Calculated properties

compound  symmetry  system  theory  result
ZrTl<sub>2</sub>S<sub>3</sub>  P2<sub>1</sub>/m  electrons in the conduction band  HSE06+SOC  Seebeck coefficient at 900 K (doping 1e+18 per cm³) -702 μV/K; Seebeck coefficient at 900 K (doping 1e+19 per cm³) -506 μV/K; Seebeck coefficient at 900 K (doping 1e+20 per cm³) -312 μV/K; Seebeck coefficient at 900 K (doping 1e+21 per cm³) -135 μV/K
rock-salt thorium(IV) carbide  -  -  r²SCAN  states at Fermi level with spin-orbit coupling 0.53 per eV per atom
MnCuSb  F-43m  -  r²SCAN  mean on site force constant (Mn) 63 N/m; mean on site force constant (Cu) 103 N/m; mean on site force constant (Sb) 126 N/m
Li4As2O7  P-1  at 300 K  r²SCAN  cubic forces at classical thermal displacements percent of harmonic 17; four phonon percent of heat carrying phonons scattering 15; tunnelling percent of conductivity 7